MnFe3Ga (P21/m) | PBEsol+DMFT at 600 K with a fixed double counting, paramagnetic | DMFT gap in the paramagnetic phase: 0.0 eV | largest equal-time local moment ⟨m_z²⟩^(1/2) from dynamical mean-field theory (DMFT): 3.34 Bohr magnetons | largest PM-state long-lived site magnetic moment along one axis calculated with DMFT: 3.04 Bohr magnetons
BiScTe3 (R3m) | HSE06 | theoretical direct gap E_g^dir: 1.44 eV | theoretical E_g (with SOC): 0.00 eV
CdGeP2 chalcopyrite | G0W0 from r²SCAN | minimum direct G0W0 band gap (r2SCAN starting point): 1.65 eV | minimum direct gap minus fundamental gap from G0W0 on top of r2SCAN: 0.00 eV; vs experiment: band gap 1.8 eV (0 K)
TcNi(001) surface (I41/amd), non-spin-polarized | r2SCAN | electron work function: 4.62 eV
anti-K2NiF4-type Ba4Sb2O | r2SCAN | net magnetization: 0.00 μB/atom
Li2CaGeO4 (I-42m) | r2SCAN | B_0: 93 GPa
MgHfO3 (R-3) | HSE06 | theoretical direct gap E_g^dir: 6.80 eV | D_calc: 7.25 g/cm^3 | E_compound − E_competing phases: 55 meV/atom
chalcopyrite BeSiAs2 | HSE06 | theoretical direct gap E_g^dir: 1.66 eV | theoretical E_g (with SOC): 1.55 eV